First-principles data

[PBE0-D3(BJ)//ωB97X-D3(BJ)] the gas-phase dissociative electron attachment e⁻ + WHCl4 → WCl4⁻ + H (remark: not checked against measurements): 0 K thermochemical threshold energy = -0.29 eV